{"compound": "the transition state of the gas-phase protolysis CoCl2 + HCOOH → Co(HCOO)Cl + HCl", "system": "quartet path", "method": "ωB97X-D3(BJ)", "Co-Cl distance (breaking bond) [Å]": 2.43, "Co-Cl Mayer bond order (breaking bond)": 0.44, "H-O distance (breaking bond) [Å]": 1.60, "H-O Mayer bond order (breaking bond)": 0.12, "Co-O distance (forming bond) [Å]": 1.95, "Co-O Mayer bond order (forming bond)": 0.73}